Calculated properties

NH<sub>4</sub>HPO<sub>3</sub>F in P-1, No. 2 / r2SCAN+rVV10 / E(VB) − E(VB−1): 0.03 eV
SnCo<sub>5</sub>Sc<sub>2</sub>Si<sub>2</sub> in P4/mbm, No. 127 / r²SCAN / electric field gradient V<sub>zz</sub> at Sc: 2.37 ×10²¹ V/m² / EFG asymmetry parameter η at the Sc site: 0.68 / abs(C<sub>Q</sub>) for Sc: 12.6 MHz / highest ν<sub>NQR</sub>(Sc): 2.57 MHz / electric field gradient V<sub>zz</sub> at Sn: 8.80 ×10²¹ V/m² / EFG asymmetry parameter η at the Sn site: 0.00
V<sub>3</sub>PaO<sub>6</sub> in R3, No. 146 / r2SCAN+U / O 2p orbital occupancy per atom: 4.9 / oxygen 2p band centre (filled states only, valence band top at zero): -4.88 eV
PuLi<sub>7</sub>O<sub>6</sub> in R3, No. 146 / r2SCAN shifted to the HSE06 gap / direct absorption edge (α = 1 μm⁻¹): 3.75 eV / calculated blueshift of the absorption onset from the bandgap: 0.69 eV / direct absorption edge (α = 10 μm⁻¹): 5.27 eV / direct optical absorption coefficient α at λ = 589 nm: 0.00 per μm / ideal solar cell efficiency for a 0.5 μm thick absorber with direct absorption only: 1.4 %
Cs<sub>2</sub>AmAs<sub>2</sub>O<sub>8</sub> in I4<sub>1</sub>/amd, No. 141 / r2SCAN shifted to the HSE06 gap / RI (long-wavelength limit): 1.89 / high-frequency dielectric constant: 3.58 / index of refraction at 589 nm: 2.22 / birefringence Δn at long wavelengths: 0.093 / Δn at 589 nm: 0.536 / direct absorption edge (α = 1 μm⁻¹): 2.03 eV
C6H18N4O4 in P21/c / r2SCAN+rVV10 / ΔE<sub>f</sub>: -0.49 eV per atom
AgSc<sub>2</sub>YN in P4/mmm, No. 123 / r²SCAN / interband ε<sub>2</sub> at 0.5 eV: 34 / interband ε<sub>2</sub> at 0.75 eV: 21 / interband ε<sub>2</sub> at 1 eV: 15 / interband ε<sub>2</sub> at 1.25 eV: 15 / interband ε<sub>2</sub> at 1.5 eV: 13 / interband ε<sub>2</sub> at 2 eV: 12
Ag<sub>4</sub>O<sub>3</sub> in C2/c, No. 15 / HSE06 / calculated energy gap: 0.00 eV